Computed values

Compound  Space group  Method  Calculated VBM–CBM gap [eV]
Ca<sub>4</sub>Sb<sub>2</sub>Te  No. 122  an optimally tuned hybrid with spin-orbit coupling  1.9